DFT results

Within LAK, TlHgInBrCl5 (space group P1, No. 1) (remark: doubtful: it includes the strain energy of another functional's geometry) is found to have an excess enthalpy over a mechanical mixture of P312 TlHgInCl6 and P312 TlHgInBr6 of -3.145 meV per atom.